1. tetragonal Ag2Se2Sr in I4/mmm: PET-OMAD-S+D3(BJ) (machine-learned potential) E_f -0.8 eV atom⁻¹
2. cubic TiV4W in F-43m, +2% biaxial strain parallel to (001), zero out-of-plane strain: PBEsol wavenumber of the lowest-lying optical phonon at the Brillouin zone centre (negative if imaginary) 143.2 cm-1